Calculated properties

Formula  Symmetry  Case  Theory  Result
Ba2Pd3In5  Ibam  interstitial B  r2SCAN meta-GGA  E_bind (single B interstitial) -0.86 eV; partial atomic volume of a single added B atom 16.8 Å³; M_tot(host cell + one B atom) − M_tot(host cell) 0.00 Bohr magnetons
As2SeS2  #166  -  r²SCAN+D4  G 24 GPa; Young's modulus of elasticity 60 GPa
LaScSb  I4/mmm  -  DFT (PBEsol)  density 6.12 g/cm^3; decomposition energy ΔE_d (compound minus competing phases) -22 meV per atom; DOS(E_F) 1.31 per eV per atom
AgHg2BS4  #82  -  HSE06 hybrid DFT  theoretical band-gap energy 1.31 eV